Q: What does rev-vdW-DF2 give for the band of the symmetric C-H stretch of CH3 bonded to Si (3 modes per cell) at the reacting site after the step O-H* + SiMe3(NMe2) → O-SiMe3* + HNMe2 on (101)-oriented alpha-cristobalite SiO$_2$ with 4.9 Q3 Si-OH surface sites per nm² (simulation cell of 1.6 nm²) (remark: not checked against measurements; the product may have lower forms)?
A: The infrared intensity per cell for polarization perpendicular to the surface is 1.7 km/mol.